Simulation summary

| Compound | Symmetry | Functional | Height above the crystal of the lowest other structure found, in a learned potential at its own relaxed structures [meV per atom] |
|---|---|---|---|
| ZrTi2B2C | Cmmm | the learned potential PET-MAD | 238 |
| NpIr2Ge2 | P4/nmm | the learned potential PET-OMATPES | 34 |
| Ta2Te | P4/nmm | the learned potential PET-MAD | 117 |
| CoPdO4 | Fdd2 | the learned potential PET-OMATPES | -2 |
| Ba2Bi2O5 | C2/m | the learned potential PET-MAD | -95 |
| Li2MnSe2 | Ibam | the learned potential PET-OMATPES | -61 |
| LuPaPt2 | Amm2 | the learned potential PET-MAD | -9 |